ordered TiSe0.5S0.5 (Imma), at the lattice parameters of Zr2SeS by HSE06 (remark: doubtful) => density of states within about 0.2 eV of the Fermi level 0.589 states/eV per atom
GeIrNiSi (Pmc21) by HSE06 => density of states within about 0.2 eV of the Fermi level 0.242 states/eV per atom
CGe4Sn (P3m1) by r²SCAN => density of states within about 0.2 eV of the Fermi level 0.160 states/eV per atom
Ge2Pd3Pt3Si (Amm2) by PBEsol => density of states within about 0.2 eV of the Fermi level 0.257 states/eV per atom, shear modulus (Hill average) 52.76 GPa, Young's modulus (Hill average) 145.8 GPa, Poisson's ratio (Hill average) 0.382, longitudinal speed of sound in a polycrystal 4.507 km/s, transverse speed of sound in a polycrystal 1.970 km/s
Al2Au2MgNiZr3 (Amm2), at the lattice parameters of MgZr3Ir2NiAl2 by WC => density of states within about 0.2 eV of the Fermi level 0.550 states/eV per atom
Ni5Ta (P-62m), uniaxially strained by -3% along [0001] by OFR2 (remark: doubtful: the average over energy may be far from the value at the Fermi level itself, and can even change the other way) => density of states within about 0.2 eV of the Fermi level 0.740 states/eV per atom
ordered W0.5Mo0.5 (R3) by optB88-vdW => density of states within about 0.2 eV of the Fermi level 0.446 states/eV per atom
AgIn5Y (P4/mmm) by optB88-vdW => density of states within about 0.2 eV of the Fermi level 0.462 states/eV per atom
MoTaW2Zr2 (Amm2) by r²SCAN => density of states within about 0.2 eV of the Fermi level 0.997 states/eV per atom, Drude plasma energy (mean over directions) 5.608 eV, resistivity times mean free path, ρλ (mean over directions) 7.667 10⁻¹⁶ Ω m²
CuIrRuTa (Pmmm) by HISS+SOC => density of states within about 0.2 eV of the Fermi level 0.702 states/eV per atom, mean Fermi velocity 3.296 10⁵ m/s
CaIrTi (P4/nmm) by rSCAN => density of states within about 0.2 eV of the Fermi level 1.171 states/eV per atom
HfZrNiSi3 (Amm2), on the lattice of HfTiNiSi3 by SCAN => density of states within about 0.2 eV of the Fermi level 0.506 states/eV per atom
GeSc2Te (P63/mmc), uniaxially strained by +2.4% along [11-20] by HSE06 => density of states within about 0.2 eV of the Fermi level 0.113 states/eV per atom, energy relative to the unstrained cell 4.125 meV/atom, uniaxial stress, positive in tension 2.334 GPa
AlHf3In2 (P4/mmm) by r²SCAN => density of states within about 0.2 eV of the Fermi level 0.570 states/eV per atom, Drude plasma energy (mean over directions) 4.894 eV, Drude plasma energy (in the basal plane) 5.615 eV, Drude plasma energy (along c) 2.966 eV, resistivity times mean free path, ρλ (mean over directions) 12.52 10⁻¹⁶ Ω m², resistivity times mean free path, ρλ (in the basal plane) 9.516 10⁻¹⁶ Ω m²
Ca6Al2N (C2/m) by HSE06 => density of states within about 0.2 eV of the Fermi level 0.881 states/eV per atom
AsBaPRu2 (I4mm) by HISS => density of states within about 0.2 eV of the Fermi level 0.224 states/eV per atom
Au2Cu2SbSn (I4mm), biaxial ε∥ = -2%, (001) plane by r²SCAN => density of states within about 0.2 eV of the Fermi level 0.310 states/eV per atom, energy relative to the unstrained cell 3.001 meV/atom, mean in-plane stress, positive in tension -1.461 GPa
Ta5W (Cmmm) by r²SCAN => density of states within about 0.2 eV of the Fermi level 1.062 states/eV per atom
C2InNb4Si (P-6m2) by PBEsol => density of states within about 0.2 eV of the Fermi level 0.429 states/eV per atom, shear modulus (Hill average) 103.3 GPa, Young's modulus (Hill average) 262.8 GPa, elastic constant C11 298.7 GPa, elastic constant C12 111.8 GPa, elastic constant C13 154.0 GPa
molybdenum diphosphide (MoP2) (C2/m), under 6 GPa pressure by HSE06 => density of states within about 0.2 eV of the Fermi level 0.113 states/eV per atom
GaNi2V (P4/mmm) by vdW-DF-C09 => density of states within about 0.2 eV of the Fermi level 0.941 states/eV per atom, mean Fermi velocity 3.185 10⁵ m/s
L10 PtV, biaxial ε∥ = +3%, (100) plane by SCAN => density of states within about 0.2 eV of the Fermi level 0.610 states/eV per atom, mean Fermi velocity 5.024 10⁵ m/s, energy relative to the unstrained cell 45.63 meV/atom, mean in-plane stress, positive in tension 17.96 GPa
Al3As2P (I4/mmm) by PBEsol => density of states within about 0.2 eV of the Fermi level 0.381 states/eV per atom
ZrRuC (P-62m) by LDA => density of states within about 0.2 eV of the Fermi level 0.533 states/eV per atom